## BiNa6SbO8 (space group #3), under biaxial strain of -4.5% in the (100) plane
PBEsol results
energy relative to the unstrained structure: 25.36 meV/atom
⟨σ∥⟩ (tension positive): -7.419 GPa

## TaScLi2 (space group #25), +1.5% strain along [100], no Poisson relaxation
PET-MAD-S 1.6 (machine-learned potential) results
energy relative to the unstrained structure: 1.791 meV/atom
uniaxial stress σ (positive in tension): 1.935 GPa

## ordered Ge2.5Si0.5N4 (space group #166), under biaxial strain of -1.6% in the (0001) plane
PBEsol results
energy relative to the unstrained structure: 10.18 meV/atom
⟨σ∥⟩ (tension positive): -10.79 GPa

## TiMnO3-I, applied [1-100]–[11-20] shear of +3.38%
PET-OMat-S (machine-learned potential) results
energy relative to the unstrained structure: 2.853 meV/atom
σ_shear: 2.375 GPa

## Ga2InAs3 (space group #156), under biaxial strain of -0.8% in the (10-10) plane
PET-MAD-S 1.6+D3(BJ) (machine-learned potential) results
energy relative to the unstrained structure: 1.159 meV/atom
⟨σ∥⟩ (tension positive): -0.985 GPa

## alpha-quartz SiO2 (space group P3221), +2% biaxial strain in the (0001) plane
non-SCC DFTB (tight binding) results
energy relative to the unstrained structure: 2.242 meV/atom
⟨σ∥⟩ (tension positive): 1.408 GPa

## NbNO (space group #109), under biaxial strain of +3% in the (001) plane
AM05 results
energy relative to the unstrained structure: 26.10 meV/atom
⟨σ∥⟩ (tension positive): 10.57 GPa

## WHfO5 (space group #6), under biaxial strain of -1.5% in the (100) plane
PBEsol results
energy relative to the unstrained structure: 4.911 meV/atom
⟨σ∥⟩ (tension positive): -3.552 GPa

## ordered Mg0.5Zn0.5O (space group #160), under biaxial strain of -1.2% in the (0001) plane
rigid-ion Morse (force field) results
energy relative to the unstrained structure: 2.546 meV/atom
⟨σ∥⟩ (tension positive): -2.897 GPa

## ordered AlP0.25As0.75 (space group #25), +3% biaxial strain parallel to (001), zero out-of-plane strain
PBE results
energy relative to the unstrained structure: 19.23 meV/atom
⟨σ∥⟩ (tension positive): 4.227 GPa

## W3MoTeSe7 (space group Pm), +3% biaxial strain in the (001) plane, other dimensions held
GFN1-xTB (tight binding) results
remark: doubtful: it relaxed to a cell whose proportions differ from the given one's by over 8%
energy relative to the unstrained structure: 22.41 meV/atom
⟨σ∥⟩ (tension positive): 5.747 GPa

## ThO2 (space group #225), applied [001]–[110] shear of +1.8%
PET-MAD-S 1.6 (machine-learned potential) results
energy relative to the unstrained structure: 0.861 meV/atom
σ_shear: 1.067 GPa

## NiO (space group R-3m), +3% biaxial strain in the (0001) plane
rigid-ion Morse (force field) results
energy relative to the unstrained structure: 18.54 meV/atom
⟨σ∥⟩ (tension positive): 10.26 GPa

## CuAlC2O6 (space group R-3), +0.75% biaxial strain in the (0001) plane
r2SCAN results
energy relative to the unstrained structure: 0.962 meV/atom
⟨σ∥⟩ (tension positive): 2.248 GPa

## ordered Ge0.125Si0.875 (space group #215), under biaxial strain of -2.4% in the (001) plane
GFN1-xTB (tight binding) results
energy relative to the unstrained structure: 10.89 meV/atom
⟨σ∥⟩ (tension positive): -3.350 GPa

## ZnFe5O8 (space group #216), uniaxial [111] strain of -0.5%
MACE-MPA-0 (machine-learned potential) results
remark: not the ground state
energy relative to the unstrained structure: 0.174 meV/atom
uniaxial stress σ (positive in tension): -0.972 GPa

## ordered In0.625Ga0.375Se (space group #156), applied [0001]–[1-100] shear of +2.4%
r²SCAN+D3(BJ) results
energy relative to the unstrained structure: 0.443 meV/atom
σ_shear: 0.220 GPa

## AlCrTi4N2 (space group #187), uniaxial [0001] strain of -0.5%
MACE-MPA-0 (machine-learned potential) results
energy relative to the unstrained structure: 0.250 meV/atom
uniaxial stress σ (positive in tension): -1.252 GPa

## ordered Sc0.6Al0.4N (space group #166), under biaxial strain of -4.5% in the (0001) plane
PBEsol results
energy relative to the unstrained structure: 77.01 meV/atom
⟨σ∥⟩ (tension positive): -29.32 GPa

## PtHfSe4 (space group #12), under biaxial strain of -1% in the (100) plane
r²SCAN+D3(BJ) results
energy relative to the unstrained structure: 2.006 meV/atom
⟨σ∥⟩ (tension positive): -1.302 GPa

## cubic PbCsBr3 (space group #221), under biaxial strain of +1% in the (111) plane
SCAN results
energy relative to the unstrained structure: 0.459 meV/atom
⟨σ∥⟩ (tension positive): 0.197 GPa

## ordered Sn0.5Si0.5O2 (space group #30), applied [001]–[010] shear of +2.25%
rigid-ion Morse (force field) results
energy relative to the unstrained structure: 1.518 meV/atom
σ_shear: 2.053 GPa

## InS (space group #58), under biaxial strain of +1.2% in the (100) plane
MACE-MPA-0 (machine-learned potential) results
remark: doubtful: it relaxed to a cell whose proportions differ from the given one's by over 8%
energy relative to the unstrained structure: 1.396 meV/atom
⟨σ∥⟩ (tension positive): 0.774 GPa

## ZnCu2O4 (space group #88), under biaxial strain of +0.5% in the (110) plane
PBEsol results
energy relative to the unstrained structure: 0.258 meV/atom
⟨σ∥⟩ (tension positive): 0.834 GPa

## zincblende GaAs (space group #216), applied [110]–[001] shear of +4.5%
PBE results
energy relative to the unstrained structure: 7.617 meV/atom
σ_shear: 2.278 GPa

## Ga2InP3 (space group #119), under biaxial strain of +1.5% in the (110) plane
GFN1-xTB (tight binding) results
energy relative to the unstrained structure: 3.337 meV/atom
⟨σ∥⟩ (tension positive): 1.488 GPa

## Nb2O5 (space group Cmmm), +1.6% uniaxial strain along [100]
r2SCAN results
remark: doubtful: it includes the strain energy of another functional's geometry
energy relative to the unstrained structure: -1.087 meV/atom

## Ga4NPAs2 (space group #82), +2% biaxial strain parallel to (001), zero out-of-plane strain
BLYP results
energy relative to the unstrained structure: 7.494 meV/atom
⟨σ∥⟩ (tension positive): 2.767 GPa

## TiZrPb2O6 (space group #25), uniaxial [100] strain of +0.75%
SevenNet-0 (machine-learned potential) results
energy relative to the unstrained structure: 0.278 meV/atom
uniaxial stress σ (positive in tension): 0.828 GPa

## Al2Mg3O6 (space group #160), under biaxial strain of +1.6% in the (0001) plane
PBEsol results
energy relative to the unstrained structure: 5.189 meV/atom
⟨σ∥⟩ (tension positive): 4.952 GPa

## In2GaSb2Bi (space group #44), uniaxial [001] strain of -4.5%
LDA results
remark: doubtful
energy relative to the unstrained structure: 7.579 meV/atom

## W5GeSi2 (space group #46), under biaxial strain of +2.4% in the (100) plane
PBEsol results
energy relative to the unstrained structure: 26.29 meV/atom
⟨σ∥⟩ (tension positive): 11.87 GPa